Computed values

At the MACE-MPA-0 (machine-learned potential) level, Ba2CuAsO (space group P21/m) shows a bulk elastic modulus of 48 GPa.

According to SevenNet-l3i5 (machine-learned potential), NiPtZr₂ (space group Pmn2₁, orthorhombic) has a bulk elastic modulus of 151 GPa.

According to r2SCAN, Cd₄O₂SSe (space group I4̄, tetragonal) has a bulk elastic modulus of 78 GPa.

At the MACE-MPA-0 (machine-learned potential) level, GeVY (space group P4/nmm, tetragonal) shows a bulk elastic modulus of 71 GPa.

At the r2SCAN level, V3Ir5 (space group Amm2) shows a bulk elastic modulus of 319 GPa.

At the MACE-MPA-0 (machine-learned potential) level, Al₄As₂B₅GaP₈ (space group Cm, monoclinic) shows a bulk elastic modulus of 92 GPa.

According to PBEsol, Ga₂Ni₅Pt₂ (space group C2/m, monoclinic) has a bulk elastic modulus of 219 GPa.

At the PBEsol level, Fe₂Ni₄Pt₃ (space group C2/m, monoclinic) shows a bulk elastic modulus of 234 GPa.

According to PBEsol, LaMg₅Y₂ (space group I4/mmm, tetragonal) has a bulk elastic modulus of 41 GPa.

According to PET-MAD-S 1.6 (machine-learned potential), Nb2Pt2Ag5Pd3 (space group Cm) has a bulk elastic modulus of 134 GPa.

At the PBEsol level, IrMgO₆Sr (space group P312, trigonal) shows a bulk elastic modulus of 83 GPa.

According to PET-MAD-S 1.6 (machine-learned potential), AuIrTi₄ (space group P4/mmm, tetragonal) has a bulk elastic modulus of 132 GPa.